When Hg<sub>2</sub>S<sub>8</sub>Sn<sub>3</sub> (C2/m) is calculated with HSE06, the calculated monolayer bandgap E<sub>g</sub> is 2.15 eV.

We ran r2SCAN+rVV10 with HSE06 band edges on C<sub>Sb</sub> in wurtzite GaSb (P6<sub>3</sub>mc) and found that its (−1/0) thermodynamic transition level above the valence band edge is 0.02 eV and its (−1/0) thermodynamic transition level below the conduction band edge is 0.72 eV.